Crystal	Case	Functional	Theoretical lowest direct band-gap energy E$_{dir}$ [eV]
moschelite (mercurous iodide)	under 3 GPa	PBE0@PBE	2.904
tetragonal perovskite strontium zirconate	-	r2SCAN+rVV10	4.254